Simulation summary

At the vdW-DF-C09 level, copper aluminum disulfide (P63/mmc) (+1.2% [11-20] uniaxial strain) shows an energy relative to the unstrained cell of 0.830 meV/atom and a uniaxial stress, positive in tension of 1.196 GPa. At the r2SCAN meta-GGA level, CoPd3 (P4/mmm) (+2% equibiaxial strain in (001)) (remark: doubtful) shows an energy relative to the unstrained cell of 7.390 meV/atom.